Computed values

Ag2GeTe2O (#36) by r2SCAN meta-GGA → minimum optical phonon frequency ω_min at the Γ point (imaginary modes negative) 23.30 cm-1
CaPdSb2O6 (#146), cell parameters taken from CaPdBi2O6 by GGA-PBEsol (remark: doubtful) → ε(0) 19.5
Sn2PbSSeTe (#107) by GGA-PBEsol → formation energy per atom -0.40 eV atom⁻¹
LiAg3 (#221) by GGA-PBEsol → V/N 16.0 Å^3/atom